Computed values

RPBE gives unsaturated Si bond on an Si atom bonded to one Ge, one O and one Si near the interface of HfO2/SiO2 on Si0.75Ge0.25(001) with the in-plane lattice constant of Si (0.6 Å into the Si0.75Ge0.25 from interface 1, the upper (001) face of Si0.75Ge0.25 against SiO2, total charge 0, reaction: Si• + H2S → Si-SH + H) (remark: one path at one site in one model; the released atom ends up bonded, not free; not checked against measurements) an EIS relative to neutral DB + H2S(g) of 1.71 eV and a formation energy of the final state from the neutral dangling bond and gas-phase H2S of 1.61 eV.